Calculated properties

* platinous sulfide (PtS) (space group P42/m), (100) biaxial strain, ε = +1%: DFT-PBEsol (remark: doubtful: the gap is so narrow that the bands may be crossed or inverted) calculated band-gap energy 0.11 eV [experiment: unstrained PtS (P42/mmc): optical gap 0.8 eV (298 K)]
* Fe3Co2 (space group P-3m1), (0001) biaxial strain, ε = -3%: MEAM (force field) cell volume per atom 12.5 Å^3/atom
* In3NbP2Cl2 (space group Fmm2): r2SCAN+rVV10 formation energy -0.46 eV per atom
* PbGe9 (space group I-4m2), -0.5% biaxial strain in the (100) plane: GFN1-xTB (tight binding) near-Fermi-level density of states (DOS, window half-width ≈ 0.2 eV) 0.081 states/eV per atom, strain energy 0.394 meV per atom, average in-plane normal stress (+ tensile, − compressive) -0.455 GPa